Simulation summary

[PBEsol ΔSCF on r2SCAN+rVV10 geometries] fluorinated wurtzite-phase ZnO(10-10) carrying 11.9 F/nm², surface Zn atom (bonded to 3 F and O, and to Cl of the adsorbate; 1.4 Å below the adsorbate-free surface's top heavy atom) beside reacted AlCl3 (split into AlCl2 (on F and O) and Cl (on Zn)), surface concentration Γ = 0.75 nm⁻² (remark: its lab check passed, but had no case like this; the surface is metastable, as it has a lower form; other products may be lower): XPS chemical shift of Zn 2p3/2 from the substrate component = 0.64 eV